rhombohedral TaW6Mo (R-3m, no. 166); DFT (r2SCAN); calculated band gap: 0.0 eV
rhombohedral AgCoO2 (R-3m, no. 166), [0001]–[11-20] shear strain: +4.5%; hybrid DFT (HSE06) (remark: doubtful: the step to a band edge, which was taken from another method's bands, may not hold here); calculated band gap: 2.7 eV
Li2ZnSnS4 (I-42m); optB88-vdW (remark: doubtful: it includes the strain energy of another functional's geometry); energy of formation: -1.1 eV per atom
orthorhombic NaLiTe (Pnma, no. 62); DFT-PBEsol; mean electron mass: 0.20 electron masses
orthorhombic In7AlAs8 (Pmm2, no. 25), +4.5% (001) biaxial strain, out-of-plane dimension fixed; PET-OMAD-S (machine-learned potential); energy relative to the unstrained cell: 38.23 meV/atom; mean in-plane stress, positive in tension: 4.472 GPa
trigonal SbBN2 (P-3m1, no. 164); HSE06@PBE; calculated smallest direct gap: 2.712 eV
SnMgSSe (P-6m2), at 4 GPa; rev-vdW-DF2; volume: 22 Å³ per atom
rhombohedral GeSi4C5 (R3m, no. 160); LAK (remark: doubtful: it includes the strain energy of another functional's geometry); energy of formation: -0.2 eV per atom
SiPI (Ima2); PBE+D3(BJ); calculated band gap: 0.2 eV
Mo6AlSn (Pm-3); DFT-PBE; density: 9.326 g/cm³; mean distance to the nearest neighbour: 2.548 Å; lattice constant a: 5.046 Å; mean distance from the Sn site to its 12 nearest neighbours: 2.836 Å
Cd5S4Se (R3m), +1.6% biaxial strain in the (10-10) plane, other dimensions held; DFT-PBEsol; energy relative to the unstrained cell: 4.485 meV/atom; mean in-plane stress, positive in tension: 1.999 GPa
tetragonal SrO2 (I4/mmm, no. 139); DFT (r2SCAN); elastic constant C33: 134.3 GPa; elastic constant C44: 36.41 GPa; Poisson's ratio (Hill average): 0.262; longitudinal speed of sound in a polycrystal: 5.654 km/s; transverse speed of sound in a polycrystal: 3.211 km/s; elastic Debye temperature: 441.7 K
MoSnS4 (P-4m2); MACE-MPA-0 (machine-learned potential) (remark: doubtful; without LO-TO splitting); top optical phonon: 283 cm⁻¹
orthorhombic FeCoNi2B4 (Pmm2, no. 25), [100]–[010] shear strain: +1.5%; DFT-PBE; density of states within about 0.2 eV of the Fermi level: 0.451 states/eV per atom; spin polarisation near the Fermi level: 3.02 %; largest spin moment on one atom: 1.224 μB; energy relative to the unstrained cell: 0.842 meV/atom; shear stress: 2.253 GPa
orthorhombic TiTeSe4 (Cmmm, no. 65), pressure: 1.5 GPa; optB86b-vdW; calculated band gap: 0.0 eV
orthorhombic ZnBiS (Pnma, no. 62); DFT (r2SCAN); volume: 28 Å³ per atom